DFT results

[DFT-r2SCAN] Ir (Fm-3m, no. 225), cleavage fracture on a (111) plane decorated with Ta_Ir substitutional defects, 3.91 Ta per nm² or 1 per 4 primitive cells of the plane, neutral cell, cut between atomic planes 2.22 Å apart, with Ta on the relaxed surface after cleaving: net Bader charge of tantalum = 1.62 e, d_min(Ta-Ir) = 2.717 Å, z(Ta) − z(topmost host atom) = 0.06 Å
[DFT-r2SCAN] AlTiN2 (I41/amd, no. 141), diffusion of interstitial tantalum, an ordered alloy: QB(Ta, TS) from Bader charge analysis = 0.95 e, magnetic moment of Ta at the transition state = 0.01 μ_B, relaxation volume ΔV_rel at the transition state = 29.9 Å3, shortest Ta-N interatomic distance at the saddle point = 1.92 Å, shortest Ta-Al interatomic distance at the saddle point = 2.22 Å
[DFT-r2SCAN] interstitially incorporated Ta in amorphous W36Si14N50, relaxed from the largest voids, mean over sites (remark: a learned potential made the glass): q_Bader(Ta) at the lowest-barrier saddle point = 1.99 e, atomic volume of Ta from Bader analysis, saddle point of the easiest hop = 13.5 Å3, magnetic moment of Ta at the saddle point of the jump with the lowest migration barrier = 0 μ_B, closest-atom distance from Ta at the transition state of the lowest-barrier diffusion hop = 1.97 Å
[DFT-r2SCAN] Ta substituting for Ru in amorphous Ru80P20, mean over sites (remark: a learned potential made the glass): QB(Ta) = 1.44 e, V_Bader(Ta) = 12.5 Å3, atomic magnetic moment of Ta = 0 μ_B, separation of the tantalum atom from its closest neighbor = 2.56 Å